Calculated properties

crystal, symmetry, case, theory, result
W2B3, Imm2, -, r2SCAN, energy of formation -0.3 eV/atom
CaYCo, Cmcm, no spin, PBEsol, computed band gap 0.0 eV